{"formula": "CuGa2O2(PO4)", "sg": "C2/c", "xc": "the study of doping limits (r2SCAN, against HSE06's band edges)", "p-type doping limit above the valence-band top [eV]": -1.14, "n-type doping limit below the conduction-band bottom [eV]": 1.24}
{"formula": "Ca4Sb2Se3Cl2", "sg": "R-3m, no. 166", "xc": "the study of doping limits (r2SCAN+rVV10, against HSE06's band edges)", "p-type doping limit above the valence-band top [eV]": -0.62, "n-type doping limit below the conduction-band bottom [eV]": 0.19}
{"formula": "PdSiO3", "sg": "Pmma, no. 51", "xc": "the study of doping limits (r2SCAN+rVV10, against HSE06's band edges)", "p-type doping limit above the valence-band top [eV]": -0.73}
{"formula": "La4O5Te", "sg": "I-4", "xc": "the study of doping limits (r2SCAN, against HSE06's band edges)", "p-type doping limit above the valence-band top [eV]": 0.17}
{"formula": "B25C6N25", "sg": "Cm, no. 8", "xc": "the study of doping limits (r2SCAN+rVV10, against HSE06's band edges)", "p-type doping limit above the valence-band top [eV]": -1.08, "n-type doping limit below the conduction-band bottom [eV]": -0.45, "higher doping limit [eV]": -0.45}
{"formula": "cubic SrTiO3", "sg": "Pm-3m", "xc": "the study of doping limits (r2SCAN, against HSE06's band edges)", "p-type doping limit above the valence-band top [eV]": 1.09}
{"formula": "Ca3Cu2Al2O5S2", "sg": "I4/mmm", "xc": "the study of doping limits (r2SCAN, against HSE06's band edges)", "p-type doping limit above the valence-band top [eV]": -0.20}
{"formula": "In14AlSb3As12", "sg": "P1, no. 1", "xc": "the study of doping limits (r2SCAN, against HSE06's band edges)", "p-type doping limit above the valence-band top [eV]": -0.40, "n-type doping limit below the conduction-band bottom [eV]": -1.08}
{"formula": "Li6Mg6In6Te17Se", "sg": "P1, no. 1", "xc": "the study of doping limits (r2SCAN, against HSE06's band edges)", "p-type doping limit above the valence-band top [eV]": 0.96, "n-type doping limit below the conduction-band bottom [eV]": 0.94, "lower doping limit [eV]": 0.94}
{"formula": "kyawthuite (BiSbO4)", "xc": "the study of doping limits (r2SCAN, against HSE06's band edges)", "p-type doping limit above the valence-band top [eV]": 1.18, "n-type doping limit below the conduction-band bottom [eV]": 0.13}
{"formula": "W2TeSe3", "sg": "R3m, no. 160", "xc": "the study of doping limits (r2SCAN+rVV10, against HSE06's band edges)", "p-type doping limit above the valence-band top [eV]": -1.19, "n-type doping limit below the conduction-band bottom [eV]": -0.88}
{"formula": "Zr2N2Se", "sg": "P63/mmc", "xc": "the study of doping limits (r2SCAN, against HSE06's band edges)", "p-type doping limit above the valence-band top [eV]": -0.06, "n-type doping limit below the conduction-band bottom [eV]": -1.42}
{"formula": "magnesium cadmium zinc sulfide (Mg2Cd5Zn2S9)", "sg": "C2, no. 5", "xc": "the study of doping limits (r2SCAN+rVV10, against HSE06's band edges)", "p-type doping limit above the valence-band top [eV]": 0.13, "n-type doping limit below the conduction-band bottom [eV]": -0.36}
{"formula": "NaAlSiTeSe3", "sg": "P1, no. 1", "xc": "the study of doping limits (r2SCAN+rVV10, against HSE06's band edges)", "p-type doping limit above the valence-band top [eV]": 1.09, "n-type doping limit below the conduction-band bottom [eV]": 0.96, "lower doping limit [eV]": 0.96}
{"formula": "CsAc3SbAsTe2", "sg": "P2/m", "xc": "the study of doping limits (r2SCAN+rVV10, against HSE06's band edges)", "p-type doping limit above the valence-band top [eV]": 0.76, "n-type doping limit below the conduction-band bottom [eV]": -0.95}
{"formula": "sodium copper oxide (NaCuO2)", "sg": "C2/m, no. 12", "xc": "the study of doping limits (r2SCAN, against HSE06's band edges)", "p-type doping limit above the valence-band top [eV]": 0.27, "n-type doping limit below the conduction-band bottom [eV]": -1.19}
{"formula": "bismuth protactinium oxide (BiPaO4)", "sg": "I4_1/amd, no. 141", "xc": "the study of doping limits (r2SCAN, against HSE06's band edges)", "p-type doping limit above the valence-band top [eV]": 1.21, "n-type doping limit below the conduction-band bottom [eV]": 1.16}
{"formula": "zinc-blende ZnSe", "sg": "F-43m", "xc": "the study of doping limits (r2SCAN+rVV10, against HSE06's band edges)", "p-type doping limit above the valence-band top [eV]": -0.51, "n-type doping limit below the conduction-band bottom [eV]": -0.04, "higher doping limit [eV]": -0.04}
{"formula": "indium rhodium sulfide (InRhS3)", "sg": "R3m, no. 160", "xc": "the study of doping limits (r2SCAN+rVV10, against HSE06's band edges)", "p-type doping limit above the valence-band top [eV]": -0.08, "n-type doping limit below the conduction-band bottom [eV]": 0.45}
{"formula": "ZnSiSb2", "sg": "I-42d, no. 122", "xc": "the study of doping limits (r2SCAN, against HSE06's band edges)", "p-type doping limit above the valence-band top [eV]": -0.28, "n-type doping limit below the conduction-band bottom [eV]": 0.59}
{"formula": "In2TeSe4", "sg": "I4/m, no. 87", "xc": "the study of doping limits (r2SCAN+rVV10, against HSE06's band edges)", "p-type doping limit above the valence-band top [eV]": 0.54}
{"formula": "Na2Sb2HTe2O12F", "sg": "Imm2, no. 44", "xc": "the study of doping limits (r2SCAN, against HSE06's band edges)", "p-type doping limit above the valence-band top [eV]": 2.14, "n-type doping limit below the conduction-band bottom [eV]": -0.34}
{"formula": "rhombohedral K2Sn2O3", "sg": "R-3m", "xc": "the study of doping limits (r2SCAN+rVV10, against HSE06's band edges)", "p-type doping limit above the valence-band top [eV]": -0.74, "n-type doping limit below the conduction-band bottom [eV]": -0.03}
{"formula": "magnesium mercury cadmium telluride (MgHg2CdTe4)", "sg": "I-42m, no. 121", "xc": "the study of doping limits (r2SCAN+rVV10, against HSE06's band edges)", "p-type doping limit above the valence-band top [eV]": 0.04, "n-type doping limit below the conduction-band bottom [eV]": -0.08}
{"formula": "Na2SeS", "sg": "P-6m2", "xc": "the study of doping limits (r2SCAN+rVV10, against HSE06's band edges)", "p-type doping limit above the valence-band top [eV]": -0.51}
{"formula": "Cu2MgSiS4", "sg": "Pmn2_1, no. 31", "xc": "the study of doping limits (r2SCAN, against HSE06's band edges)", "p-type doping limit above the valence-band top [eV]": 0.21, "n-type doping limit below the conduction-band bottom [eV]": 1.93}
{"formula": "ZrTiN2S", "sg": "P6_3mc, no. 186", "xc": "the study of doping limits (r2SCAN, against HSE06's band edges)", "p-type doping limit above the valence-band top [eV]": 0.11, "n-type doping limit below the conduction-band bottom [eV]": -0.57}
{"formula": "zinc platinum oxide (Zn4PtO6)", "sg": "Immm, no. 71", "xc": "the study of doping limits (r2SCAN, against HSE06's band edges)", "p-type doping limit above the valence-band top [eV]": 1.28, "n-type doping limit below the conduction-band bottom [eV]": 1.47, "lower doping limit [eV]": 1.28}
{"formula": "NdHoSiO4Te", "sg": "Pbcm, no. 57", "xc": "the study of doping limits (r2SCAN, against HSE06's band edges)", "p-type doping limit above the valence-band top [eV]": 0.16, "n-type doping limit below the conduction-band bottom [eV]": 0.88}
{"formula": "SnGe9", "sg": "I-4m2", "xc": "the study of doping limits (r2SCAN+rVV10, against HSE06's band edges)", "p-type doping limit above the valence-band top [eV]": -1.45, "n-type doping limit below the conduction-band bottom [eV]": -0.46}
{"formula": "zinc-blende GaSb", "sg": "F-43m", "xc": "the study of doping limits (r2SCAN+rVV10, against HSE06's band edges)", "p-type doping limit above the valence-band top [eV]": -0.85, "n-type doping limit below the conduction-band bottom [eV]": -0.12}
{"formula": "CuPt-ordered InGaAs2", "xc": "the study of doping limits (r2SCAN, against HSE06's band edges)", "p-type doping limit above the valence-band top [eV]": -0.65, "n-type doping limit below the conduction-band bottom [eV]": -0.99}